crystal & space group & case & theory & remark & result \\
\hline
ScHSSe & No. 36 & under biaxial strain of +3% in the (010) plane & r2SCAN+rVV10 & doubtful & hole mass (harmonic mean over directions) 0.714 m_e \\
CuNbO$_{3}$ & No. 148 & - & EV93 & doubtful & hole mass (harmonic mean over directions) 4.750 m_e \\
Al$_{6}$Se$_{5}$S & No. 156 & - & GLLB-SC & - & hole mass (harmonic mean over directions) 0.707 m_e \\
Zr2HfS4Se2 & Cm & - & rev-vdW-DF2 & - & hole mass (harmonic mean over directions) 0.323 m_e \\
GaAl$_{3}$BP$_{5}$ & No. 160 & biaxially strained by +1% in the (10$\bar{1}$0) plane, cell otherwise fixed & PBEsol & - & hole mass (harmonic mean over directions) 0.299 m_e; energy relative to the unstrained cell 2.602 meV/atom; mean in-plane stress, positive in tension 2.232 GPa \\
RbBaCl3 & R-3 & on the lattice of RbPbCl3 & r2SCAN & doubtful & hole mass (harmonic mean over directions) 3.898 m_e \\
C7H4BrNSe & P21 & - & LDA & - & hole mass (harmonic mean over directions) 5.356 m_e \\
lithium niobate-type MgTiO$_{3}$ & - & under biaxial strain of +1% in the (0001) plane & AM05 & - & hole mass (harmonic mean over directions) 2.031 m_e \\